Simulation summary

- Sn3S2Se4 [P3m1], +1% [0001] uniaxial strain: SevenNet-l3i5+D3(BJ) (machine-learned potential) E_strain 0.165 meV/atom, applied uniaxial stress (σ > 0 for tension) 0.210 GPa
- Zn6S3Se2Te [P3m1], -0.75% (0001) biaxial strain: DFT-PBEsol E_strain 1.031 meV/atom, average in-plane stress (tensile positive) -1.027 GPa
- HfSiC2 [Pmc2_1], -3.6% (001) biaxial strain: AM05 E_strain 33.71 meV/atom, average in-plane stress (tensile positive) -10.87 GPa
- Sn2Ge4SiC [Fmm2], +2.4% uniaxial strain along [001]: GFN1-xTB (tight binding) E_strain 2.538 meV/atom, applied uniaxial stress (σ > 0 for tension) 1.543 GPa
- CaAg2GeS4 [I222], +0.75% [100] uniaxial strain: AM05 E_strain 0.196 meV/atom, applied uniaxial stress (σ > 0 for tension) 0.372 GPa
- ordered Mg0.4Zn0.6S0.6Te0.4 [R3m], +2% [1-100] uniaxial strain: r²SCAN+rVV10 E_strain 2.063 meV/atom, applied uniaxial stress (σ > 0 for tension) 1.379 GPa
- ordered In0.25Ga0.75P0.5Sb0.5 [R3m], +1.5% shear deformation between [11-20] and [1-100]: HISS E_strain 1.185 meV/atom, shear stress component 0.912 GPa
- Al3NAs2 [I-4m2], +1.5% (001) biaxial strain: DFT-r2SCAN E_strain 3.843 meV/atom, average in-plane stress (tensile positive) 2.301 GPa